Computed values

With PBEsol on HSE06 geometries, we obtain for Tc on In's site in bixbyite In2O3 [Ia-3] (charge +2, spin 1, on the In site with 6 O at a mean 2.19 Å, about C2 symmetry, nucleus: In with 6 O at 2.12 to 2.36 Å, 3.87 Å from the atom with the most spin, mean of 2 alike) (remark: the isotropic part lacks core polarization) a Fermi contact hyperfine parameter a of ¹¹⁵In of 2.62 MHz and a b(¹¹⁵In) (A∥ = a + 2b) of 1.01 MHz.

With r2SCAN+rVV10, we obtain for the etch step COF2(g) → COF (on 1 Cu and 1 O) + F (on 2 Cu), with the surface's Cu-Cu formed, and Cu-Cu, Cu-Cu, Cu-O and Cu-O parted (COF2 breaking its C-F bond) on pristine Cu$_2$O(111) surface (1.24 nm² cell) (remark: the path starts from an adduct; the reference surface relaxed to a lower form; the saddle covers only a later part of the step; the surface is metastable, as it has a lower form) a ZPE correction to E$_a$ (from the adsorbed state) of -0.02 eV.

With RPBE, we obtain for interstitial N next to a vacancy of Ag in Ag [Fm-3m] (remark: not checked against measurements) a relative formation energy of N (most stable site = 0) of 0.55 eV.

With r2SCAN, we obtain for Cu substituting for Si at the coincidence interface of tetragonal MoSi2(110) with β-Si3N4(0001) (most stable site, one solute atom per 0.53 nm², matched at 3:1 surface cells, rotated by 29.9°, Si3N4 strained by 3.1% and 2.8%) (remark: an idealized interface, with no sites tried inside the Si3N4) a shortest Cu-Si distance from the solute of 2.41 angstrom, a shortest Cu-Mo distance from the solute of 2.60 angstrom, a shortest Cu-N distance from the solute of 3.19 angstrom, a Cu solute charge from Bader analysis of -0.13 e and a volume of the Voronoi polyhedron around the Cu solute of 15.5 Å^3.

With r2SCAN on HSE06 geometries, we obtain for the Hf$_\text{Ga}$-Mg$_\text{Ga}$ associate in monoclinic Ga$_2$O$_3$ (charge +1, spin 1/2, on the Ga site with 6 O at a mean 2.00 Å and the Ga site with 6 O at a mean 2.00 Å, about C1 symmetry, nucleus: Ga with 6 O at 1.93 to 2.09 Å, 2.09 Å from the atom with the most spin) a nuclear quadrupole coupling constant (NQCC) of gallium-69 of 15.8 MHz and a net unpaired spin inside the atomic Voronoi polyhedron of -0.006 electrons.

Calculations on the reaction (O)2Hf(NEtMe)2* + H2O → (O)2Hf(NEtMe)(OH)* + HNEtMe (co-reactant's ligand exchange; following O-H* + Hf(NEtMe)4 → O-Hf(NEtMe)3* + HNEtMe and then O-H* + O-Hf(NEtMe)3* → (O)2Hf(NEtMe)2* + HNEtMe; the grafted Hf is bonded to three O of the surface) on hydroxylated ($\bar{1}$11) surface of monoclinic HfO$_2$, bearing 2.3 terminal and 2.3 bridging OH groups per square nanometre (1.31 nm² cell) with rev-vdW-DF2//r2SCAN+rVV10 (remark: r2SCAN+rVV10 missed its lab check on barriers; the path ends above the lowest product, and the step's own rise may be far lower) yield an energetic span of the reaction path, desorption included (largest rise from any state to a later one) of 1.18 eV.

Calculations on Cr$_\text{Bi}$ in rhombohedral Bi$_2$Se$_3$ with r2SCAN+rVV10 yield a nearest-neighbour distance d$_{NN}$ of Cr (neighbour: Se), charge 0 of 2.57 angstrom and an off-centre displacement of the Cr atom at charge 0 of 0.31 angstrom.

With harmonic transition-state theory on rev-vdW-DF2, we obtain for SiH$_2$Cl$_2$* → SiHCl$_2$* + H* on Cl-precovered, Si-terminated NiSi$_2$(111) (8.7 Cl/nm²) (1.15 nm² cell) (remark: this method missed its lab check on clean surfaces' barriers; the surface itself rearranges; an adsorbed state may be short-lived) a log10(k$_{rev}$/s⁻¹) at 300 °C, per site at unit coverages of 5.3.

Calculations on an O atom (in C5O5W; bonded to C; one of 3 alike) of the adsorbed product of the step W(CO)6 → W(CO)5* + CO* on clean (0001) surface of ruthenium (coverage 0.99 per nm²) with PBEsol ΔSCF on r2SCAN+rVV10 geometries (remark: its lab check passed, but had no case like this; the product may have lower forms; a charge-transfer final state, so the main line may lie higher) yield a BE(O 1s) relative to the Fermi edge with single-line experimental calibration of 532.49 eV.

With r2SCAN on HSE06 geometries, we obtain for Ta$_\text{Al}$ in alpha-Al$_2$O$_3$ (charge -1, spin 3/2, about C3 symmetry) a summed spin population Σρ(Al) of 0.14 electrons, a summed spin population Σρ(O) of 0.82 electrons and a summed spin population Σρ(Ta) of 2.04 electrons.

Calculations on CaTiO$_3$ perovskite with 2 Bi on Ca sites and 1 calcium vacancy per 8 f.u. (lowest arrangement found, stress-free, space group Pm) with r2SCAN+rVV10 (remark: not checked against measurements) yield an average bond length at the Bi sites of 2.467 angstrom, a shortest bond distance involving bismuth of 2.336 angstrom, an effective number of neighbours coordinating bismuth of 8, a maximum Bi displacement from the ideal position of 0.33 angstrom, an average bond length at the Ca sites of 2.471 angstrom and a shortest bond distance involving calcium of 2.303 angstrom.

Calculations on Ir on C's site in C [Fd-3m] (charge +1, atom: C with 4 C at 1.51 to 1.56 Å and 1 Ir at 2.59 Å, 2.6 Å from the defect) with r2SCAN ΔSCF (remark: such values missed their lab check; one k-point can split like atoms by about 0.3 eV) yield a C 1s core-level shift relative to the perfect crystal of 0.83 eV, an initial-state contribution to the C 1s core-level shift relative to the perfect crystal of 0.91 eV and a screening contribution to the C 1s binding-energy shift with respect to the pristine crystal of -0.08 eV.

Calculations on near-surface O out-diffusion in Cu(100) (the most weakly bound atom of an adsorbed layer of 5.1 O atoms/nm² (3 per cell), with the others left on the surface, from its most stable site up to 2.15 Å deep to that on the surface) with rev-vdW-DF2 (remark: not checked against measurements) yield an overall activation energy (no ZPE) of 0.44 eV, a ΔZPE‡ of -0.01 eV and a rate prefactor ν at 300 °C of 5.3e+12 s⁻¹.

Calculations on the band of the bend of CH bonded to two C and Hf (the 3rd highest in wavenumber of 4 such; 6 modes per cell) at the reacting site after the step O-H* + Hf(MeCp)2Me(OMe) → O-Hf(MeCp)2Me* + MeOH on α-cristobalite SiO2(101) with 4.9 single silanols per nm² (1.6 nm² cell) with PBEsol (remark: not checked against measurements; the product may have lower forms; rough, from few k-points) yield a total in-plane IR intensity per cell (both components added) of 73 km/mol.

With rev-vdW-DF2, we obtain for a single Mg adatom on monolayer 1T-PtSe2 (remark: the same calculation in r2SCAN+rVV10 missed its lab check on metal adatoms) an adatom adsorption energy E$_{ads}$ (gas-phase atom as zero, negative if bound) of -0.807 eV.

Calculations on Be impurity in NbSi$_2$ [P6$_2$22] (rich limits set by the pure elements or spontaneous vacancies, ignoring other compounds) with PBEsol on r2SCAN geometries (remark: not checked against measurements) yield a Nb-rich equilibrium activation enthalpy of interstitial diffusion, with its most stable site as the zero of energy of 3.07 eV and a Si-rich equilibrium activation enthalpy of interstitial diffusion, with its most stable site as the zero of energy of 2.08 eV.

Calculations on the band of the Si-F stretch of F bonded to Si (the higher in wavenumber of 2 such; one mode per cell) on amorphous Si3N4 with 4.3 F and 4.3 NH per nm² (1.2 nm² cell) with PBEsol (remark: one small patch, and a learned potential made the glass) yield a mean length of the bonds involved in the stretch of 1.596 angstrom.

With r2SCAN on r2SCAN+rVV10 geometries, we obtain for a C atom (in CH3; bonded to 3 H, and to Ga of the surface) of reacted GaMe3 (split into C2H6Ga (on As) and CH3 (on Ga)) on pristine In$_{0.5}$Ga$_{0.5}$As(110) (coverage 0.69 per nm²) (remark: the alloy is an ordered stand-in; other products may be lower) a ground-state QTAIM charge of C of -0.44 e, a Bader charge on C in the core-hole state, including the charge of the hole of -1.22 e and a screening electrons gained by the adsorbate with the core hole (Bader count, which overstates charge transfer) of 0.41.

Calculations on a Zn atom (bonded to 5 O at 2.02 to 2.21 Å) in a-InGaZnO (In:Ga:Zn = 3:2:1) (defect-free, quenched sample 5) with LAK on r2SCAN geometries (remark: such values missed their lab check; a learned potential made the glass) yield a ⁶⁷Zn quadrupole coupling constant (C_Q) of 20.6 MHz.

With PBEsol ΔSCF on r2SCAN+rVV10 geometries, we obtain for a C atom (in C6H18HfN3; bonded to 3 H and N; one of 6 alike) of the adsorbed product of the step O-H* + Hf(NMe2)4 → O-Hf(NMe2)3* + HNMe2 on ZrO$_2$(001) (monoclinic, hydroxylated, bridging OH at 7.5 nm⁻²) (coverage 0.93 per nm²) (remark: not checked against measurements; the product may have lower forms) a carbon 1s core-electron binding-energy shift relative to C bonded to 3 H and N in gaseous Hf(NMe2)4, averaged over 8 such atoms of -0.60 eV.

With B3LYP-D4/C-PCM, we obtain for IM3 in the aqueous-phase attack of H$_3$PO$_4$ on the Si-N bond of Si(NH$_2$)$_2$(OH)-NHSiH$_3$ (Si₃N₄ cluster model) (4 further explicit waters, etchant at 1 mol/L, associative path; at this point: adduct) a Si–N distance to the leaving group of 1.801 angstrom.

With RPBE on r2SCAN geometries, we obtain for vacancy-mediated migration of Al in IrSi [Pnma] (on Si's site, paired with a vacancy of Si, axes b < a < c) (remark: not checked against measurements) an E$_b$(solute–vacancy), with E$_b$ > 0 for attraction of 0.10 eV.

With harmonic transition-state theory on r2SCAN+rVV10//rev-vdW-DF2, we obtain for the reaction NiCp(NO)* → Ni(NO)* + (Cp)* on Ni-terminated δ-Ni2Si(100) (axes b < a < c) (remark: the same calculation in rev-vdW-DF2 missed its lab check on barriers; an adsorbate's ring lies on the surface, and has nearly left its metal) a log10(k$_1$/s⁻¹), forward step, T = 200 °C of 0.5, a log10(k$_1$/s⁻¹), forward step, T = 300 °C of 2.7 and a log10(k$_1$/s⁻¹), forward step, T = 400 °C of 4.3.

Calculations on a random atom in amorphous In-Zn mixed oxide with a molar In-to-Zn ratio of 2:1 (defect-free) with LAK ΔSCF on r2SCAN geometries (remark: not checked against measurements; a learned potential made the glass) yield a mean shift in O 1s core-electron binding energy (ΔCEBE) across the 10 sites whose first coordination shell is 3 In, measured from the O average in the defect-free film of -0.12 eV, an average O 1s BE shift for the 26 sites with 3 In and 1 Zn nearest neighbors (vs. the O mean in the defect-free film) of 0.01 eV, a mean shift in O 1s core-electron binding energy (ΔCEBE) across the 9 sites whose first coordination shell is 4 In, measured from the O average in the defect-free film of 0.18 eV, an average O 1s BE shift for the 4 sites with 1 In and 3 Zn nearest neighbors (vs. the O mean in the defect-free film) of 0.07 eV, a mean Zn 2p core-level binding-energy shift over 16 sites (relative to the Zn mean in the defect-free film) of -0.05 eV and a Zn 2p chemical shift with respect to the average Zn 2p binding energy in the defect-free film, lowest of 16 sites of -0.55 eV.

With DD-r2SCAN, we obtain for the Na$_\text{Cd}$-V$_\text{Cd}$ associate in zinc-blende CdTe [F$\bar{4}$3m] (in its lowest form at each charge) (remark: not checked against measurements) a relaxation volume for q = -1, E$_F$ at the VBM of -17.9 Å^3, a V$_{rel}$ (q = -1, E$_F$ = CBM) of -31.3 Å^3, a (dE_f/dε_∥)_min over orientations, (001) biaxial strain, tension positive, q = -1, E$_F$ = E$_{VBM}$ of -3 meV/%, a largest (most positive) strain derivative of the formation energy among defect orientations, (001) biaxial tension, charge state -1, Fermi level at the valence band maximum of 99 meV/%, a dE_f/dε for uniaxial stress ∥ [110] (ε > 0 in tension, q = -1, E$_F$ = E$_{VBM}$, min. over orientations) of -2 meV/% and an upper limit over orientations of the formation energy vs. tensile strain slope, uniaxial stress along [110], charge -1, Fermi energy at the valence band edge of 83 meV/%.

Calculations on the reaction H2* → 2 H* on Mo(110) precovered with 2.3 acac per nm² (1.75 nm² cell, acac: acetylacetonate) with RPBE//rev-vdW-DF2 (remark: the layer has a lower arrangement that the search missed; the clean surface's cell may differ in width) yield a TS energy shift, covered minus clean surface, gas-referenced of 0.08 eV.

With r2SCAN+rVV10//rev-vdW-DF2, we obtain for AlI$_3$(ads) on (Al,Ni)-terminated NiAl(110) with CH$_2$CHCH$_2$(ads) already present at 3.2 nm⁻² (0.94 nm² cell) (remark: the same calculation in rev-vdW-DF2 missed its lab check on clean surfaces; the layer rearranges into a higher form than its reference, and a lower one may exist; it may split as it lands) a ΔE$_{ads}$ relative to the clean surface (positive = weaker adsorption) of 0.13 eV.

Calculations on the F$_\text{O}$-V$_\text{Ti}$ associate in tetragonal TiSrO$_3$ [I4/mcm] (charge -3, on the O site with 2 Ti at 1.96 Å and 4 Sr at 2.67 to 2.85 Å) with r2SCAN (remark: such values missed their lab check) yield an initial-state O 1s BE shift vs. the perfect crystal (avg. of 4 atoms, 2.3 Å from defect center) of -0.55 eV, an O 1s binding energy shift relative to defect-free bulk in the initial-state approximation (single atom 3.1 Å from the defect centre) of -0.49 eV, an initial-state O 1s core-level binding-energy shift relative to the perfect crystal (single atom 3.4 Å from the defect center, lower value of the 2 inequivalent sites at that distance) of -0.01 eV, an initial-state O 1s core-level binding energy shift relative to the pristine crystal, averaged over 2 atoms at 3.4 Å from the defect center (higher value of 2 inequivalent site types at that distance) of 0.07 eV and an O 1s binding energy shift relative to defect-free bulk in the initial-state approximation (single atom 3.5 Å from the defect centre) of -0.01 eV.

Calculations on the ligand transfer F* + SiHCl3 → Cl* + SiHFCl2, which hands Cl to a top Zn atom (originally bonded to 4 F and 1 O) on fluorinated hexagonal wurtzite (P6_3mc) ZnO(10$\bar{1}$0) with 11.9 F/nm² (1.34 nm² cell) with r2SCAN+rVV10 (remark: not checked against measurements; includes a rearrangement after desorption; the by-product is still bonded; the ligand ends on another atom; the surface is metastable, as it has a lower form) yield an E$_{des}$(product) of -0.73 eV.

Calculations on As on Ga's site next to Be on Ga's site in zinc-blende GaAs [F-43m] (charge +1, Cs symmetry, local vibrational mode: the highest of 3) with RPBE at r2SCAN's lattice yield a harmonic mode frequency ω (64-site supercell, Brillouin zone sampled at one point) of 537 cm⁻¹.

With HSE06 on r2SCAN geometries, we obtain for 30° Shockley partial dislocation with an Ni interstitial in Ge [Fd$\bar{3}$m] (Burgers vector 1/6⟨112⟩, line along ⟨110⟩, glide plane (111), core structure: glide set, with its core atoms paired along the line, one defect per 16.1 Å of line) (remark: the same calculation in r2SCAN missed its lab check in Si; an electronic state is unsure) a binding energy to the dislocation (positive = attractive) at a Fermi level 0.11 eV above the VBM of 0.53 eV and a binding energy to the dislocation (positive = attractive) at a Fermi level 0.61 eV above the VBM of 0.53 eV.

Calculations on HCHO(ad) → CH$_2$(ad) + O(ad) on Cp/Ir(111) (Cp precoverage 1.9 × 10¹⁴ cm⁻²) (1.61 nm² cell) with r2SCAN+rVV10//rev-vdW-DF2 (remark: the same calculation in rev-vdW-DF2 missed its lab check on clean surfaces' barriers; the layer has a lower arrangement that the search missed) yield an activation energy from the adsorbed reactant of 1.09 eV.